Task: estimate the DFT (r2SCAN) result for ThSi (space group Pnma) (remark: metallic, and in good metals electrons carry most of the heat).
Answer: κe (Wiedemann–Franz, 300 K) 12 W/(m K), Pugh's ratio B/G 2.68, longitudinal speed of sound 4.08 km/s, S-wave velocity VS 2.04 km/s, Debye sound velocity vD 2.29 km/s, Debye temperature (ΘD) 235 K and κL,min 0.54 W/(m K)